Calculated properties

Crystal  Space group  System  Method  Specific surface energy [J m-2]
BaMg2F6  Pnma  (211) surface  r²SCAN  0.65
MoPt2-type WPt₂(015)  -  -  RPBE  2.17